Computed values

Within r2SCAN, a (001) slab of Ga2 Ir2 Sn1 (space group P-4c2, No. 116) is found to have an E_vac − EF of 4.52 eV.

Within r2SCAN, a (10-10) slab of Al1 La3 Ni1 S7 (space group P63, No. 173) is found to have a ΔE_ads of undissociated CH4 at the r²SCAN level of -0.21 eV.

LaOs (space group P63/mmc) was studied in LDA, where its D_calc equals 11.06 g cm⁻³, its energy above the lowest-energy combination of other phases equals 66 meV per atom and its DOS at EF equals 0.42 per eV per atom.

Ir2 Ru1 Zn9 (space group P-3m1, No. 164) was studied in r2SCAN, where its magnetic moment per atom equals 0.00 μB/atom.

Within HSE06, Al3 La5 O18 Ti3 (space group C2/m, No. 12) is found to have a computed band gap of 4.85 eV.

Within r2SCAN, In4 Mo5 Nb7 O24 (space group Cm, No. 8) is found to have a volume of 16.1 Å^3/atom.

Within HSE06, Ba5 O54 Pt1 Ti24 (space group Pmm2, No. 25) is found to have a computed band gap of 3.29 eV.

In the lab, NiP2 (C2/c) shows a formation enthalpy of -40 kcal/mol, or -0.578 eV/atom (298 K). Within r2SCAN, monoclinic nickel diphosphide (nonmagnetic calculation) is found to have a formation enthalpy of -0.41 eV atom⁻¹.